Computed values

Crystal, Space group, Case, Functional, Remark, Result
HCOOH/a-HfO2 with 6.7 surface OH groups per nm², -, "coverage 0.84 per nm², reacted: split into CHO2 (on Hf) and H (on O), 1 O-H bond opened", rev-vdW-DF2//r²SCAN+rVV10, "not checked against measurements; one small patch, and a learned potential made the glass; other products may be lower", "reaction energy for chemisorption from the gas, with reaction at the surface (negative = exothermic) -1.08 eV"
alpha-Al2O3, R-3c, "substitutional germanium on the aluminum site (Ge_{Al}), charge -2, spin 1/2, about C3 symmetry, nucleus: Al with 6 O at 1.78 to 2.00 Å, 4.04 Å from the atom with the most spin, mean of 3 alike", HSE06, this charge is never the stable one, ²⁷Al C_Q -6.47 MHz; η_Q 0.49; integrated spin magnetization in the atom's Voronoi volume 0.001 electrons; p-orbital spin population in the atom's PAW sphere 0.001 electrons
gaseous BiBr2, -, name: bismuth dibromide, ωB97M-V//ωB97X-D3(BJ), -, Bi 6p contribution to the orbital from which the electron is removed in vertical ionisation 77 %; Br 4p contribution to the orbital from which the electron is removed in vertical ionisation 20 %; RMS radius of the orbital vacated by vertical ionization 2.0 angstrom
N_O defect in a-In-Ga-Zn-O with a cation ratio of In:Ga:Zn = 1:3:2, -, "per-site values, averaged", HSE06 (relaxed in HSE06), "a learned potential made the glass; not checked against measurements, and a related check on crystals missed; the RPA puts such levels lower in energy", (1−/1+) CTL below the CBM 1.23 eV